Crystal; Symmetry; Functional; Result
Al2Mg5Sb6; #55; r2SCAN+rVV10; resistivity–mean free path product along the worst axis 314 ×10⁻¹⁶ Ω m²
LiTlCaF6; P42nm; DFT (r2SCAN); "6s-projected electron count per Tl site in the occupied bands 0.6; occupied Tl 6s band centre relative to the VBM -4.25 eV; 6p-projected electron count per Tl site in the occupied bands 0.5; occupied Tl 6p band centre relative to the VBM -2.14 eV; 2p-projected electron count per F site in the occupied bands 5.7; occupied F 2p band centre relative to the VBM -1.14 eV"
AlCsPo2; #15; r2SCAN+rVV10; "shortest Al–Po distance 2.72 Å; shortest Cs–Po distance 4.00 Å"
CoMg14CuO16; #47; r2SCAN+U; average electron effective mass 4.20 m_0
Zr6AsSe2; #58; DFT (r2SCAN); "arsenic electric field gradient (V_zz) -5.27 ×10²¹ V/m²; EFG asymmetry (As) 0.71; size of the As NMR quadrupolar coupling C_Q 39.7 MHz; position of the highest-frequency peak in the arsenic NQR spectrum 21.4 MHz"
C16H20S2; #20; r2SCAN+rVV10 shifted to the HSE06 gap; "photon energy at which the direct absorption coefficient reaches 1 μm⁻¹ 2.94 eV; calculated absorption threshold measured from the band-gap energy 0.18 eV; photon energy at which the direct absorption coefficient reaches 10 μm⁻¹ 4.64 eV; direct-transition absorption coefficient α(589 nm) 0.00 per μm; theoretical maximum power conversion efficiency of a 0.5 μm thick solar cell from direct absorption 3.9 %"
Ac3CmZr4O14; #166; DFT (r2SCAN); "average Bader charge of Ac 2.28 e; average QTAIM charge on Cm 2.15 e; average Bader charge of Zr 2.69 e; average Bader charge of O -1.41 e"
RuCo2Zr3; #65; DFT (r2SCAN); "resistivity–mean free path product along the worst axis 16.2 ×10⁻¹⁶ Ω m²; transport spin polarisation 19 %"
GaScLi2Br6; #146; r2SCAN+rVV10; enthalpy of formation -1.54 eV per atom
Ac2KI7; #65; r2SCAN+rVV10; "shortest Ac–I distance 3.23 Å; shortest K–I distance 4.32 Å"
TiTlLiF6; #149; DFT (r2SCAN); m_e* along c 24 m_0
VCoTe4; #31; hybrid DFT (HSE06); calculated electronic band gap 0.00 eV
ZnCu8Pd2; #2; DFT (r2SCAN); resistivity–mean free path product along the worst axis 9.66 ×10⁻¹⁶ Ω m²
Fr2TlFeO4; I-4; r2SCAN+U; "Bader volume averaged over Fr sites 35.7 Å^3; Bader volume averaged over Tl sites 19.9 Å^3; Bader volume averaged over Fe sites 9.9 Å^3; Bader volume averaged over O sites 17.0 Å^3"
Tc2LiNa3O6; #12; r2SCAN shifted to the HSE06 gap; "long-wavelength limit of the optical refractive index n_∞ 2.08; ε_inf 4.31; n at 589 nm 2.15; long-wavelength Δn 0.202; Δn(589 nm) 0.249; Abbe no. 17"
InZn2Sc3; #123; DFT (r2SCAN); "elastic stiffness C11 117 GPa; elastic stiffness C12 57.0 GPa; elastic stiffness C13 64.2 GPa; elastic stiffness C33 108 GPa; elastic stiffness C44 68.9 GPa; elastic stiffness C66 71.9 GPa"